Computed values

Task: estimate the DFT (PBEsol) result for a Sn dopant on a Sb site in InAlSb2 (#115) (doped with 12.5% tin and biaxially strained by -2.25% in the (001) plane).
Answer: calculated electronic gap between occupied and empty levels 0.000 eV

Task: estimate the PBE0@PBE result for a neutral As-on-P antisite (next to 4 Al) in Al7GaP4As4 (#25) (supercell size: 32 atoms).
Answer: calculated electronic gap between occupied and empty levels 2.564 eV

Q: What does PBE+D3 give for a neutral Sb-on-As antisite (site 2 of 4) in In2GaAs2Sb (P3m1) (36-atom cell)?
A: The calculated electronic gap between occupied and empty levels is 0.000 eV.

Task: estimate the HSE06+D3(BJ) result for Tl substituting for Cd (next to 3 S and 1 Te) in Cd2MgZnS3Te (Pm) (1 in 8).
Answer: calculated electronic gap between occupied and empty levels 0.393 eV, total magnetic moment per cell 1 Bohr magnetons and maximum spin magnetic moment on a single atom 0.177 Bohr magnetons